Q: What does PBE give for β-zirconium monosilicide?
A: The DOS near E$_F$ (about ±0.2 eV) is 0.283 states/eV per atom.

Q: What does HSE06@PBE give for Ga$_4$AlAs$_5$ in No. 44 (uniaxially strained by -2.25% along [100], zero transverse strain)?
A: The calculated direct band gap is 1.530 eV.
As measured, Al0.2Ga0.8As (alloy, F-43m) has a band gap of 1.7 eV (film, host layers of quantum well solar cell).

Q: What does PET-OMAD-S (machine-learned potential) give for alpha-magnesium bismuthide in No. 164?
A: The volume is 27.6 Å^3/atom.

Q: What does PBE give for cubic lead hafnate (relaxed from Pmmm)?
A: The arithmetic mean of the Voigt and Reuss shear moduli is 86.05 GPa, the Hill-averaged Young's modulus is 220.1 GPa, the C11 is 324.5 GPa, the C12 is 86.47 GPa and the C44 is 69.11 GPa.